Crystal; System; Functional; D(E) averaged from about 0.4 eV below to about 0.4 eV above E_F [states/eV per atom]
Cu3Ti-type Cu3Sn; Bi replacing Sn (Bi_Sn), Bi doping level: 25%; DFT (r2SCAN); 0.241